{"compound": "cubic barium silicide BaSi2", "space_group": "P4_332", "system": "-1.5% biaxial strain in the (001) plane", "method": "r²SCAN", "energy relative to the unstrained structure [meV/atom]": 3.847, "average in-plane normal stress (+ tensile, − compressive) [GPa]": -1.588}
{"compound": "PoBiBr", "space_group": "P3m1", "system": "+2% uniaxial strain along [11-20]", "method": "optB88-vdW", "m_h* (harmonic average over directions) [m_0]": 0.518, "energy relative to the unstrained structure [meV/atom]": 1.541, "σ_uniaxial (tensile > 0) [GPa]": 0.660}
{"compound": "tetragonal Rb2SbSeCl5", "space_group": "I4mm", "method": "PET-MAD-S 1.6 (machine-learned potential)", "min. optical phonon freq. at Γ (imag. as negative) [cm^-1]": 18.19}
{"compound": "SnCdTeSe", "space_group": "P4/mmm", "method": "GGA-PBEsol", "cell volume per atom [Å3/atom]": 26.6}